Simulation summary

Crystal	Space group	System	Method	Remark	Isotropic ²⁹Si hyperfine coupling a [MHz]	Axial ²⁹Si hyperfine coupling b (A∥ = a + 2b) [MHz]
diamond cubic Si	Fd$\bar{3}$m, no. 227	Tc$_\text{i}$ defect, charge -1, spin 1, about Td symmetry, nucleus: Si with 4 Si at 2.31 to 2.38 Å and 1 Tc at 2.46 Å, 2.46 Å from the atom with the most spin, mean of 4 alike	PBEsol on HSE06 geometries	sensitive to the k-mesh; the isotropic part lacks core polarization	-4.81	3.62
4H-SiC	-	V$_\text{C}$–V$_\text{Si}$ center, 4H polytype, charge -3, spin 1/2, on the hexagonal site of C and the quasi-cubic site of Si, about Cs symmetry, nucleus: Si with 4 C at 1.87 to 1.89 Å, 3.03 Å from the atom with the most spin	DD-PBE0 on HSE06 geometries	the isotropic part lacks core polarization	-23.4	-1.84
alpha-quartz SiO$_{2}$	P3$_{2}$21, no. 154	B$_\text{Si}$–Mg$_\text{Si}$ center, charge 0, spin 1/2, about C1 symmetry, nucleus: Si with 4 O at 1.59 to 1.72 Å, 2.43 Å from the atom with the most spin	r2SCAN on HSE06 geometries	the isotropic part lacks core polarization	15.0	-0.59
beta-Si3N4	P63/m	C on Si's site next to O on N's site, charge -2, spin 1/2, on the N site with 3 Si at a mean 1.74 Å, about C1 symmetry, nucleus: Si with 4 N at 1.71 to 1.74 Å, 2.51 Å from the atom with the most spin	PBEsol on HSE06 geometries	the isotropic part lacks core polarization	-65.4	-3.76
zinc-blende SiGe	F$\bar{4}$3m, no. 216	Si$_\text{i}$ defect, an ordered alloy, charge -1, spin 1/2, about C1 symmetry, nucleus: Si with 4 Si at 2.35 to 2.46 Å and 1 Ge at 2.53 Å, part of the defect, 2.53 Å from the atom with the most spin	PBEsol on HSE06 geometries	the state is in doubt; probably depends on the cell's size; the isotropic part lacks core polarization	10.5	0.44